Simulation summary

formula  symmetry  method  result  measured
ZnSnAsP  I212121  r²SCAN  mass per unit volume 5.04 g/cc; energy above the convex hull of competing phases 5 meV atom⁻¹; cohesive energy E_c 3.01 eV per atom  -
beta-zirconium monosilicide  Cmcm  r²SCAN  mass per unit volume 5.62 g/cc; energy above the convex hull of competing phases -103 meV atom⁻¹; cohesive energy E_c 6.16 eV per atom; density of states at the Fermi level 0.24 per eV per atom  ZrSi (B27, Pnma): density = 5.69 g/cm³ (calculated from X-ray cell)